PET-MAD-S 1.6 (machine-learned potential) gives PbCs$_2$Cl$_2$At$_2$ [I4/mmm] (P = 1.5 GPa) a V/N of 41.9 Å3/atom.